Calculated properties

With r2SCAN ΔSCF on r2SCAN+rVV10 geometries, we obtain for an F atom (bonded to 2 Cu of the surface; F-surface Cu 2.05 to 2.10 Å; one of 2 alike) of reacted SF6 (split into F3S (with no bond to the surface) and 3 × F (on Cu)) on pristine Cu(100) (θ = 0.99 nm⁻²) (remark: its lab check passed, but had no case like this; other products may be lower) a core-level F 1s binding energy (from the Fermi level, calibrated to one measured line) of 683.61 eV.

Calculations on a single Pb adatom on the Ti(0001) surface with PBEsol (remark: the program warned about an electronic state) yield a distance to the nearest Ti atom (at its lowest site) of 2.66 Å, a height above the clean surface's outermost atom (at its lowest site) of 2.32 Å and a magnitude of its Hirshfeld spin moment (at its lowest site) of 0.02 μB.

Calculations on the reactant complex of the gas-phase protolysis TaBr3F2 + HF → TaBr2F3 + HBr (singlet) with PBE0-D3(BJ)//ωB97X-D3(BJ) (remark: not checked against measurements) yield an enthalpy at 298 K relative to the separated reactants of -24.7 kJ/mol.

With DD-r2SCAN, we obtain for a C-for-O substitution in monoclinic zirconia [No. 14] (3-fold Zr-coordinated O site, mean distance 2.09 Å, total magnetic moment 1 μB for q = +5 and 0 μB for q = +4, metastable configuration for q = +4) (remark: it has rearranged away from the named sites; one charge is never the lowest (negative U); the host also self-traps holes; such barriers missed their lab check, and real ones can be far lower) a classical capture barrier from the configuration-coordinate curves (hole capture at charge +4) of 0.31 eV and a Marcus capture barrier (hole capture at charge +4) of 0.23 eV.

Calculations on the N-Ge pair (N_O–Ge_Al) in corundum (alumina) (charge +1, spin 1/2, about C1 symmetry, nucleus: O with 3 Al at 1.89 to 2.01 Å and 1 Ge at 1.96 Å, 2.69 Å from the atom with the most spin) with HSE06 yield an isotropic ¹⁷O hyperfine coupling a of -2.70 MHz, an axial ¹⁷O hyperfine coupling b (A∥ = a + 2b) of -3.66 MHz, a quadrupole coupling eQVzz/h of ¹⁷O of 2.90 MHz, a field-gradient asymmetry η of 0.69, a net spin on the atom (in its Voronoi cell) of 0.018 electrons and a net p spin on the atom (in its PAW sphere) of 0.016 electrons.

Calculations on the Si-S pair (Si_B–S_N) in c-boron nitride (charge 0, atom: Si with 3 N at 1.64 to 1.74 Å, 1 B at 1.92 Å and 1 S at 2.12 Å, part of the defect) with PBEsol ΔSCF on r2SCAN geometries (remark: such values missed their lab check; the frozen core may make Si's shifts 10 to 20% too large) yield a core-level Si 2p binding-energy shift (relative to Si on B's site at charge +1) of -2.73 eV.

With HSE06 (partly with r2SCAN force constants) + T-matrix, we obtain for a Ta-for-Si substitution in beta-silicon nitride [No. 176] (net charge +1 e) (remark: not checked against measurements; the defect's scattering is probably a little low; a charged defect's resonance can depend on the cell's size; this method makes the pure crystal's conductivity far too high) a lowest resonant phonon-scattering frequency (sharp or broad, from the scattering phase shifts) of 3.2 THz.

With r2SCAN, we obtain for cubic trimolybdenum silicide (Mo3Si) [No. 223] (Cr3Si prototype, fully relaxed shear in the (011)[100] slip system) (remark: past the first instability in r2SCAN) a strain normal to the plane (at 28% shear strain) of 2.6 %, a strain normal to the plane (at 29.7% shear strain) of 3.1 %, a strain normal to the plane (at 31.5% shear strain) of 3.5 % and a strain normal to the plane (at 35% shear strain) of 4.7 %.